Crystal  Symmetry  System  Functional  d_min(Sb–Sb) [Å]
Y8SbB18  C2/c  far pair  r2SCAN  5.094
La3Ni3Au3Sn5Sb  P1  close pair  r2SCAN  4.287
Ge7SbSSe6Te  P1  middle pair  r2SCAN+rVV10  4.370